Formula; Symmetry; Functional; Calculated band gap [eV]
Rb3ScU2S6; C2/m; HSE; 0.66